Simulation summary

Task: estimate the r2SCAN+rVV10//rev-vdW-DF2 result for Ir(MeCp)(cod) adsorbed on Ir(211) precovered with 1.1 (MeCp) per nm² (1.82 nm² cell, cod: 1,5-cyclooctadiene) (remark: the same calculation in rev-vdW-DF2 missed its lab check on clean surfaces; an adsorbate's ring lies on the surface, and has nearly left its metal; it binds differently on the clean surface).
Answer: coverage-induced change in adsorption energy from the clean surface (positive if weaker) 0.72 eV

Q: What does rev-vdW-DF2 give for Ni(iPr-dad)2 adsorbed on Ni/Si-terminated NiSi(111) precovered with 2.6 Si per nm² (1.54 nm² cell, iPr-dad: 1,4-diisopropyl-1,4-diazabutadiene) (remark: this method missed its lab check on clean surfaces; it binds differently on the clean surface)?
A: The coverage-induced change in adsorption energy from the clean surface (positive if weaker) is 0.06 eV.

Q: What does optB88-vdW//rev-vdW-DF2 give for AlH(CH3)2 adsorbed on the Br-precovered (8.6 nm⁻²), Al/Sc-terminated Al3Sc(111) surface (slab area 1.16 × 10⁻¹⁴ cm² per cell) (remark: the same calculation in rev-vdW-DF2 missed its lab check on clean surfaces; an adsorbed state may be short-lived; it binds differently on the clean surface)?
A: The coverage-induced change in adsorption energy from the clean surface (positive if weaker) is 0.72 eV.

Q: What does RPBE//rev-vdW-DF2 give for SiCl4 adsorbed on Co/Si-terminated CoSi(100) precovered with 3.4 CH2CHCH2 per nm² (1.17 nm² cell) (remark: the same calculation in rev-vdW-DF2 missed its lab check on clean surfaces; it binds differently on the clean surface)?
A: The coverage-induced change in adsorption energy from the clean surface (positive if weaker) is 0.09 eV.

Task: estimate the RPBE//rev-vdW-DF2 result for CH2CH2I adsorbed on O-precovered Mo(110) with 10.7 O atoms per nm² (slab area 1.12 × 10⁻¹⁴ cm² per cell) (remark: the same calculation in rev-vdW-DF2 missed its lab check on clean surfaces; the layer rearranges into a higher form than its reference, and a lower one may exist; an adsorbed state may be short-lived; the layer has a lower arrangement that the search missed).
Answer: coverage-induced change in adsorption energy from the clean surface (positive if weaker) 0.46 eV

Q: What does rev-vdW-DF2 give for BH3 on the Rh(111) surface at a hexafluoroacetylacetonate precoverage of 1.3 nm⁻² (1.57 nm² cell, hfac: hexafluoroacetylacetonate) (remark: this method missed its lab check on clean surfaces; the clean surface's cell may differ in width)?
A: The coverage-induced change in adsorption energy from the clean surface (positive if weaker) is -0.03 eV.

Task: estimate the r2SCAN+rVV10//rev-vdW-DF2 result for Al(ads) on Ru(0001) predosed with Al to 13.2 atoms per nm² (slab area 1.59 × 10⁻¹⁴ cm² per cell) (remark: the same calculation in rev-vdW-DF2 missed its lab check on clean surfaces; the surface itself rearranges; the search may have missed a lower arrangement of the layer; the clean surface's cell may differ in width).
Answer: coverage-induced change in adsorption energy from the clean surface (positive if weaker) -0.18 eV

Task: estimate the RPBE//rev-vdW-DF2 result for H2 on Al/Rh-terminated RhAl(110) in the presence of preadsorbed CH3 (8.9 × 10¹⁴ cm⁻²) (slab area 1.01 × 10⁻¹⁴ cm² per cell) (remark: the same calculation in rev-vdW-DF2 missed its lab check on clean surfaces; it may split as it lands; it binds differently on the clean surface).
Answer: coverage-induced change in adsorption energy from the clean surface (positive if weaker) 0.32 eV

Task: estimate the optB88-vdW//rev-vdW-DF2 result for MoO2Cl adsorbed on Si-terminated Mo3Si(110) precovered with 17.7 Si per nm² (1.35 nm² cell) (remark: the same calculation in rev-vdW-DF2 missed its lab check on clean surfaces; the search may have missed a lower arrangement of the layer; the clean surface was searched harder than the layer).
Answer: coverage-induced change in adsorption energy from the clean surface (positive if weaker) 0.68 eV

Q: What does RPBE//rev-vdW-DF2 give for Ru(CO)4 adsorbed on Al-terminated RuAl(100) precovered with 7.4 CO per nm² (1.07 nm² cell) (remark: the same calculation in rev-vdW-DF2 missed its lab check on clean surfaces; an adsorbed state may be short-lived; it may split as it lands)?
A: The coverage-induced change in adsorption energy from the clean surface (positive if weaker) is 1.76 eV.